{"compound": "amorphous ternary oxide containing gallium and zinc in a mole ratio of 1 to 5", "system": "O atom (bonded to 1 Ga and 3 Zn; 3.77 Å from the defect) at interstitial H (charge -1; as H on metal; nearest metals Zn at 1.5 Å, Zn at 2.0 Å, Zn at 2.7 Å, Zn at 2.8 Å and Zn at 3.0 Å)", "method": "r²SCAN", "remark": "not checked against measurements; a learned potential made the glass; usually not the lowest form at this charge; without the cell's charged background, about 0.2 eV higher per unit of positive charge; with the core hole its sign may differ", "initial-state O 1s binding-energy shift (relative to its element's mean in the defect-free film) [eV]": 0.33, "initial-state O 1s binding-energy shift (relative to the same atom without the defect) [eV]": 0.09}
{"compound": "a-InGaZnO (In:Ga:Zn = 3:1:1)", "system": "O atom (bonded to 2 In and 1 Ga; 3.65 Å from the defect) at interstitial H (charge -1; as H on metal; nearest metals Zn at 1.6 Å, In at 1.9 Å, In at 3.0 Å, In at 3.4 Å and In at 3.5 Å)", "method": "r²SCAN", "remark": "not checked against measurements; a learned potential made the glass; usually not the lowest form at this charge; without the cell's charged background, about 0.2 eV higher per unit of positive charge; with the core hole its sign may differ", "initial-state O 1s binding-energy shift (relative to its element's mean in the defect-free film) [eV]": -0.23, "initial-state O 1s binding-energy shift (relative to the same atom without the defect) [eV]": 0.11}
{"compound": "amorphous Ga2O3", "system": "O atom (bonded to 3 Ga; 2.41 Å from the defect) at an O vacancy holding one H (charge -1; as H on metal; the missing O was bonded to 3 Ga; nearest metals Ga at 1.5 Å, Ga at 1.7 Å, Ga at 2.0 Å, Ga at 3.1 Å and Ga at 3.3 Å)", "method": "r²SCAN", "remark": "not checked against measurements; a learned potential made the glass; metals trap two of the electrons; without the cell's charged background, about 0.2 eV higher per unit of positive charge; with the core hole its sign may differ", "initial-state O 1s binding-energy shift (relative to its element's mean in the defect-free film) [eV]": -0.34, "initial-state O 1s binding-energy shift (relative to the same atom without the defect) [eV]": 0.00}
{"compound": "amorphous In-Ga-Zn oxide (In:Ga:Zn = 2:1:2)", "system": "O atom (of a hydroxyl; neighbours Ga at 1.99 Å (which has 4 O), In at 2.25 Å (5 O), In at 2.30 Å (6 O); H at 1.025 Å; 1.02 Å from the defect) at interstitial H (charge -1; as a hydroxyl; nearest metals In at 2.6 Å, In at 2.7 Å, Ga at 2.7 Å, In at 2.8 Å and In at 3.0 Å)", "method": "r²SCAN", "remark": "not checked against measurements; a learned potential made the glass; it may ionize in a larger cell; metals trap two of the electrons, and in HSE06 such forms are almost never as stable as charge +1; includes a lasting rearrangement of the glass; without the cell's charged background, about 0.2 eV higher per unit of positive charge; with the core hole its sign may differ", "initial-state O 1s binding-energy shift (relative to its element's mean in the defect-free film) [eV]": 0.77, "initial-state O 1s binding-energy shift (relative to the same atom without the defect) [eV]": 0.75}
{"compound": "amorphous ternary oxide containing indium and zinc in a mole ratio of 1 to 1", "system": "O atom (bonded to 3 In and 1 Zn; 3.39 Å from the defect) at interstitial H (charge -1; as a hydroxyl; nearest metals In at 2.5 Å, In at 2.7 Å, In at 2.8 Å, In at 2.8 Å and In at 3.1 Å)", "method": "r²SCAN", "remark": "not checked against measurements; a learned potential made the glass; it may ionize in a larger cell; metals trap two of the electrons, and in HSE06 such forms are almost never as stable as charge +1; without the cell's charged background, about 0.2 eV higher per unit of positive charge; with the core hole its sign may differ", "initial-state O 1s binding-energy shift (relative to its element's mean in the defect-free film) [eV]": 0.31, "initial-state O 1s binding-energy shift (relative to the same atom without the defect) [eV]": -0.17}
{"compound": "amorphous InGaZnO4", "system": "O atom (bonded to 1 In, 1 Ga and 2 Zn; 2.76 Å from the defect) at an O vacancy with one H 2.3 Å away (charge -1; as H on metal; the missing O was bonded to 3 In and 1 Ga; the metals nearest to the vacant site are In at 1.9 Å, In at 1.9 Å, Ga at 2.1 Å, In at 2.6 Å and Ga at 3.6 Å)", "method": "r²SCAN", "remark": "not checked against measurements; a learned potential made the glass; it may ionize in a larger cell; metals trap two of the electrons, and in HSE06 such forms are almost never as stable as charge +1; without the cell's charged background, about 0.2 eV higher per unit of positive charge; with the core hole its sign may differ", "initial-state O 1s binding-energy shift (relative to its element's mean in the defect-free film) [eV]": 0.10, "initial-state O 1s binding-energy shift (relative to the same atom without the defect) [eV]": 0.09}
{"compound": "a-InGaZnO (In:Ga:Zn = 1:3:6)", "system": "O atom (bonded to 1 Ga and 2 Zn; 3.41 Å from the defect) at an O vacancy (charge +2; the missing O was bonded to 4 Zn; nearest metals Zn at 2.1 Å, Zn at 2.6 Å, Zn at 2.8 Å, Zn at 2.9 Å and Ga at 3.5 Å)", "method": "r²SCAN", "remark": "not checked against measurements; a learned potential made the glass; without the cell's charged background, about 0.2 eV higher per unit of positive charge; with the core hole its sign may differ", "initial-state O 1s binding-energy shift (relative to its element's mean in the defect-free film) [eV]": -0.36, "initial-state O 1s binding-energy shift (relative to the same atom without the defect) [eV]": 0.10}
{"compound": "amorphous ternary oxide containing gallium and zinc in a mole ratio of 2 to 1", "system": "O atom (bonded to 3 Ga; 2.49 Å from the defect) at an O vacancy with one H 2.2 Å away (charge -1; as H on metal; the missing O was bonded to 2 Ga and 1 Zn; the metals nearest to the vacant site are Ga at 1.2 Å, Zn at 1.9 Å, Ga at 2.4 Å, Ga at 2.7 Å and Zn at 3.1 Å)", "method": "r²SCAN", "remark": "not checked against measurements; a learned potential made the glass; metals trap two of the electrons; without the cell's charged background, about 0.2 eV higher per unit of positive charge; with the core hole its sign may differ", "initial-state O 1s binding-energy shift (relative to its element's mean in the defect-free film) [eV]": -0.31, "initial-state O 1s binding-energy shift (relative to the same atom without the defect) [eV]": -0.40}
{"compound": "amorphous In-Ga oxide (In:Ga = 2:1)", "system": "O atom (bonded to 3 In and 1 Ga; 2.80 Å from the defect) at an O vacancy (charge 0; the missing O was bonded to 2 In and 1 Ga; nearest metals Ga at 1.7 Å, In at 1.9 Å, In at 2.4 Å, In at 3.0 Å and Ga at 3.1 Å)", "method": "r²SCAN", "remark": "not checked against measurements; a learned potential made the glass; with the core hole its sign may differ", "initial-state O 1s binding-energy shift (relative to its element's mean in the defect-free film) [eV]": 0.58, "initial-state O 1s binding-energy shift (relative to the same atom without the defect) [eV]": -0.05}
{"compound": "a-InGaZnO (In:Ga:Zn = 1:2:1)", "system": "O atom (bonded to 1 In and 2 Ga; 2.96 Å from the defect) at an O vacancy holding one H (charge +1; as H on metal; the missing O was bonded to 1 In and 2 Ga; nearest metals Ga at 1.7 Å, In at 2.7 Å, Ga at 2.9 Å, Ga at 3.0 Å and Zn at 3.1 Å)", "method": "r²SCAN", "remark": "not checked against measurements; a learned potential made the glass; without the cell's charged background, about 0.2 eV higher per unit of positive charge; with the core hole its sign may differ", "initial-state O 1s binding-energy shift (relative to its element's mean in the defect-free film) [eV]": -0.17, "initial-state O 1s binding-energy shift (relative to the same atom without the defect) [eV]": -0.01}
{"compound": "amorphous In-Ga-Zn oxide (In:Ga:Zn = 2:1:3)", "system": "O atom (bonded to 1 In and 3 Zn; 2.95 Å from the defect) at an O vacancy holding one H (charge +1; as H on metal; the missing O was bonded to 4 In; nearest metals In at 2.1 Å, In at 2.2 Å, In at 2.4 Å, In at 2.7 Å and Zn at 3.0 Å)", "method": "r²SCAN", "remark": "not checked against measurements; a learned potential made the glass; without the cell's charged background, about 0.2 eV higher per unit of positive charge; with the core hole its sign may differ", "initial-state O 1s binding-energy shift (relative to its element's mean in the defect-free film) [eV]": 0.08, "initial-state O 1s binding-energy shift (relative to the same atom without the defect) [eV]": 0.18}
{"compound": "amorphous ternary oxide containing gallium and zinc in a mole ratio of 1 to 1", "system": "O atom (bonded to 1 Ga and 2 Zn; 3.00 Å from the defect) at an O vacancy holding one H (charge +1; as H on metal; the missing O was bonded to 2 Ga and 1 Zn; nearest metals Ga at 1.5 Å, Ga at 2.1 Å, Zn at 2.3 Å, Ga at 3.3 Å and Ga at 3.4 Å)", "method": "r²SCAN", "remark": "not checked against measurements; a learned potential made the glass; without the cell's charged background, about 0.2 eV higher per unit of positive charge; with the core hole its sign may differ", "initial-state O 1s binding-energy shift (relative to its element's mean in the defect-free film) [eV]": -0.46, "initial-state O 1s binding-energy shift (relative to the same atom without the defect) [eV]": 0.10}